First-principles data

Formula, Case, Functional, Remark, Minimum adsorbate–surface Al–Rh distance [angstrom], Minimum adsorbate–surface C–Rh distance [angstrom], Longest Al-C bond length in the adsorbate [angstrom]
Al(CH₃)₃ on the hfac-covered Rh(111) surface (1.3 hfac nm⁻²), "1.57 nm² cell, hfac: hexafluoroacetylacetonate", rev-vdW-DF2, an adsorbed state may be short-lived, 2.47, 2.15, 2.34